First-principles data

| crystal | symmetry | theory | result |
|---|---|---|---|
| Ba2O6SrTa | C2/m | DFT-r2SCAN | Curie temperature TC 100 K; T_MFA 155 K; Curie-Weiss temperature θCW 153 K; magnon bandwidth 783 meV |
| SrNi5 | P6/mmm | DFT-r2SCAN | B0 126 GPa |
| Pr2RhNpO8 | P-1 | DFT-r2SCAN | total moment (4f moments not included) 0.00 μB per formula unit |
| BaMg11Au | C2/m | DFT-r2SCAN | Mg–Au nearest-neighbor distance 2.84 Å; Mg–Mg nearest-neighbor distance 2.88 Å; Ba–Mg nearest-neighbor distance 3.68 Å |
| NbO24P6Sb3 | R3 | DFT-r2SCAN | P 3p PDOS per atom integrated over occupied states 1.0; P 3p-band center vs. VBM (occupied states) -6.67 eV; O 2p PDOS per atom integrated over occupied states 4.9; O 2p-band center vs. VBM (occupied states) -4.39 eV |
| Ba2NpTe6Tl3 | C2/m | r2SCAN+rVV10 | mean Bader basin volume V_Bader of Tl 32.8 Å3; mean Bader basin volume V_Bader of Ba 29.3 Å3; mean Bader basin volume V_Bader of Np 22.7 Å3; mean Bader basin volume V_Bader of Te 46.6 Å3 |
| C9H9CrNO7 | Cc | r2SCAN+rVV10 | volume 10.7 Å3/atom |
| CdSe4SiTl2 | I-42m | r2SCAN + SOC | VB spin splitting 0.00 meV; magnitude of the conduction-band spin splitting 0.00 meV; CB spin-splitting coefficient α 0.10 eV Å |
| BiHfO6Zr | Cmm2 | DFT-r2SCAN | K/μ 2.31; speed of longitudinal sound waves 6.13 km s⁻¹; transverse elastic wave velocity vt 3.21 km s⁻¹; average sound speed v_avg 3.59 km s⁻¹; TD 449 K; κL,min 1.2 W/mK |
| MoRh5Pt2 | Pbam | DFT-r2SCAN | volume-specific absorption cross-section σ_abs/V of a small sphere in H₂O (400–700 nm) 6.5 μm²/μm³; volume-specific absorption cross-section σ_abs/V of a small sphere in H₂O (700–1350 nm) 1.8 μm²/μm³ |
| AlBaMg2Pt | P4/mmm | DFT-r2SCAN | volume-specific absorption cross-section σ_abs/V of a small sphere in H₂O (400–700 nm) 14 μm²/μm³; volume-specific absorption cross-section σ_abs/V of a small sphere in H₂O (700–1350 nm) 4.7 μm²/μm³ |
| Mg3PtRh2 | P4/mmm | DFT-r2SCAN | interband part of Im ε(ω) at a photon energy of 0.5 eV 79; interband part of Im ε(ω) at a photon energy of 0.75 eV 36; interband part of Im ε(ω) at a photon energy of 1 eV 30; interband part of Im ε(ω) at a photon energy of 1.25 eV 21; interband part of Im ε(ω) at a photon energy of 1.5 eV 17; interband part of Im ε(ω) at a photon energy of 2 eV 14 |
| AgTeCl6 | C2/m | r2SCAN+rVV10 | D(EF) with spin-orbit interaction 0.36 per eV per atom |
| Ga8RhZr2 | P4/mmm | DFT-r2SCAN | B0 112 GPa |
| GaInPdZn | Cm | DFT-r2SCAN | partial DOS of Pd 4d states at EF per eV and Pd atom 0.13; partial DOS of Zn 3d states at EF per eV and Zn atom 0.007; partial DOS of In 5s states at EF per eV and In atom 0.079; partial DOS of In 5p states at EF per eV and In atom 0.22; partial DOS of Ga 4s states at EF per eV and Ga atom 0.064; partial DOS of Ga 4p states at EF per eV and Ga atom 0.32 |
| AgBa3Sr | Cm | DFT-r2SCAN | ΔEf -0.11 eV/atom |
| AsIrNaO6 | P-31c | DFT-r2SCAN | VB1–VB2 splitting in the spin channel of the VBM 0.00 eV |
| Al4Y3 | Immm | DFT-r2SCAN | ΔEf -0.50 eV/atom |
| AgGa2Pd3 | P4/mmm | DFT-r2SCAN | ⟨q_Bader⟩(Pd) -0.45 e; ⟨q_Bader⟩(Ag) 0.07 e; ⟨q_Bader⟩(Ga) 0.64 e |
| Rb2Mg3GeAs4 | C222 | r2SCAN+rVV10 | ΔEf -0.67 eV/atom |
| AuLa | Cmcm | DFT-r2SCAN | D(EF) with spin-orbit interaction 0.63 per eV per atom |
| AlLa4Pd3 | Pmm2 | DFT-r2SCAN | G-modulus 14.9 GPa; elastic modulus 41.3 GPa; Poisson's ratio (μ) 0.38; D_calc 7.04 g/cc; inverse volume compressibility 59.1 GPa; universal anisotropy factor AU 0.70 |
| Mg2Pd2ScZn2 | C2/m | DFT-r2SCAN | ΔEf -0.52 eV/atom |
| KC3O5N4H | P-1 | DFT-r2SCAN | electron density-of-states effective mass 13 m_0; conduction-band effective DOS at 300 K 1.1e+21 cm^-3; energy separation to the next conduction band 0.01 eV; hole DOS effective mass 21 m_0; effective density of states in the valence band at 300 K 2.4e+21 cm^-3; ΔE(VB1–VB2) 0.03 eV |